DFT results

* B2 Fe7 Sc3 (R-3m, No. 166): r2SCAN meta-GGA DOS at the Fermi level 0.37 per eV per atom
* Hf4 In5 V2 (P2/m, No. 10): r2SCAN meta-GGA DOS at the Fermi level 0.42 per eV per atom
* Ba1 Cu2 Li1 P2 (P-3m1, No. 164): r2SCAN meta-GGA DOS at the Fermi level 0.41 per eV per atom
* Al1 C2 Cr4 In1 (P-6m2, No. 187): r2SCAN meta-GGA DOS at the Fermi level 0.41 per eV per atom
* B2 Gd3 Ni13 (P6/mmm, No. 191): r2SCAN meta-GGA DOS at the Fermi level 0.54 per eV per atom
* C4 Co1 Y3 (Immm, No. 71): r2SCAN meta-GGA DOS at the Fermi level 0.34 per eV per atom
* NpPd2Au3 (Imm2): r2SCAN meta-GGA DOS at the Fermi level 0.20 per eV per atom
* Ir1 Zn1 (C2/m, No. 12): r2SCAN meta-GGA DOS at the Fermi level 0.26 per eV per atom
* Hf2 Ir1 Mo1 (Fm-3m, No. 225): r2SCAN meta-GGA DOS at the Fermi level 0.85 per eV per atom
* Fe2CoIr9 (P4/mmm): r2SCAN meta-GGA DOS at the Fermi level 0.80 per eV per atom
* In1 S1 Zr3 (C2/m, No. 12): r2SCAN meta-GGA DOS at the Fermi level 0.48 per eV per atom
* Al1 Co2 Sc1 (Fm-3m, No. 225): r2SCAN meta-GGA DOS at the Fermi level 0.31 per eV per atom
* ScMg2Sn2 (Cmcm): r2SCAN meta-GGA DOS at the Fermi level 0.34 per eV per atom
* Cr1 Mg3 Pt12 (P4/mmm, No. 123): r2SCAN meta-GGA DOS at the Fermi level 0.89 per eV per atom
* Y8As3Se5 (R-3m): r2SCAN meta-GGA DOS at the Fermi level 0.30 per eV per atom
* As4 Ni2 Pd2 Ti1 Zr2 (Pm, No. 6): r2SCAN meta-GGA DOS at the Fermi level 0.16 per eV per atom
* V4Mo3Pd (P4/mmm): r2SCAN meta-GGA DOS at the Fermi level 0.70 per eV per atom
* Bi1 O6 Pd1 Sn1 (P-31c, No. 163): r2SCAN meta-GGA DOS at the Fermi level 0.39 per eV per atom
* La1 Mg2 Si2 (I4/mmm, No. 139): r2SCAN meta-GGA DOS at the Fermi level 0.42 per eV per atom
* Au1 Fe1 Nb2 (P4/mmm, No. 123): r2SCAN meta-GGA DOS at the Fermi level 0.82 per eV per atom
* Ca2 I1 Ni1 O6 (P2$_1$/c, No. 14): r²SCAN+U DOS at the Fermi level 0.081 per eV per atom
* Co2 Ge2 Sr1 (I4/mmm, No. 139): r2SCAN meta-GGA DOS at the Fermi level 0.29 per eV per atom
* Mo2 Ta3 W3 (Immm, No. 71): r2SCAN meta-GGA DOS at the Fermi level 0.45 per eV per atom
* NbPdSe5 (Cmcm): r²SCAN+rVV10 DOS at the Fermi level 0.21 per eV per atom